DFT results

| Compound | Space group | Functional | Remark | Energy of mixing from ZnO and MgO in the Fm-3m structure [meV/atom] |
|---|---|---|---|---|
| MgZn3O4 | Pm-3m | HSE | doubtful: it includes the strain energy of another functional's geometry | -2.365 |
| tetragonal ordered Mg₀.₅Zn₀.₅O | P4/mmm | revPBE | doubtful: it includes the strain energy of another functional's geometry | -7.120 |